When a sheet of Ga2TeSe (P63mc) (2 layers) is calculated with DFT-LDA (remark: doubtful), the mean electron effective mass is 0.13 m_e.
When an isolated sheet of Al2InTlBr8 (P-1, triclinic) (2-layer-thick film) is calculated with rev-vdW-DF2, the mean electron effective mass is 0.57 m_e.
When ZnMgSi2P3N (P1, triclinic) is calculated with r2SCAN meta-GGA, the mean electron effective mass is 0.31 m_e.
We ran DFT (PBEsol) on SnAl4SiO10 (Amm2, orthorhombic) and found that its mean electron effective mass is 0.53 m_e.
When BiSbS3 (P21/m, monoclinic) is calculated with PBE+D3(BJ), the mean electron effective mass is 0.21 m_e.
When HfGe3Si4O16 (P1, triclinic) is calculated with DFT (PBE), the mean electron effective mass is 0.67 m_e.
We ran PBEsol+D3 on ZnGeBr6 (R3, rhombohedral) and found that its mean electron effective mass is 0.45 m_e.
When RbCsCl2 (P4/mmm, tetragonal) is calculated with r2SCAN meta-GGA, the mean electron effective mass is 0.42 m_e.
When an isolated sheet of MoSeTe (P-3m1, trigonal) (2-layer-thick film) is calculated with PBE+D3(BJ), the mean electron effective mass is 0.60 m_e.
We ran PBE+D3(BJ) on ZnCdMg2O4 (R3m, rhombohedral) and found that its mean electron effective mass is 0.23 m_e.
We ran RPBE on Mg2CdZnS4 (P3m1) and found that its mean electron effective mass is 0.21 m_e.
We ran r2SCAN meta-GGA on KCsH2F4 (I422, tetragonal) and found that its mean electron effective mass is 0.54 m_e.
When an isolated sheet of boron nitride (BN) (P-6m2, hexagonal) (layer count 1) is calculated with DFT-LDA, the mean electron effective mass is 0.92 m_e.
When an isolated sheet of Mo2WS4Se2 (Cm, monoclinic) (2-layer-thick film) is calculated with PBE+D3(BJ) (remark: doubtful), the mean electron effective mass is 0.73 m_e.
When AgNaGeS3 (P21, monoclinic) is calculated with rSCAN, the mean electron effective mass is 0.31 m_e.
We ran GFN1-xTB (tight binding) on B4PN3 (P-43m) (remark: doubtful) and found that its mean electron effective mass is 0.52 m_e.
When potassium tellurite (K2TeO3) (P-3, trigonal) is calculated with DFT (PBEsol), the mean electron effective mass is 1.15 m_e.
We ran DFT (PBE) on ZrHf3O8 (P1, triclinic) and found that its mean electron effective mass is 1.54 m_e.
We ran DFT-LDA on GaInS2 (P3m1, trigonal) and found that its mean electron effective mass is 0.14 m_e.
We ran r2SCAN meta-GGA on Al2Ga2InSb5 (Cm, monoclinic) and found that its mean electron effective mass is 0.04 m_e.
When MoW3S6Se2 (Cm, monoclinic) is calculated with DFT-LDA (remark: doubtful), the mean electron effective mass is 0.53 m_e.
We ran r2SCAN+rVV10 on GeBiSbTe4 (R3m, rhombohedral) (remark: doubtful: the gap is so narrow that the bands may be inverted) and found that its mean electron effective mass is 0.17 m_e.
When PbSnZr2Sr4O12 (P4/m, tetragonal) is calculated with DFT (PBE), the mean electron effective mass is 0.38 m_e.
When InAlO3 (Cm) is calculated with DFT-LDA, the mean electron effective mass is 0.26 m_e.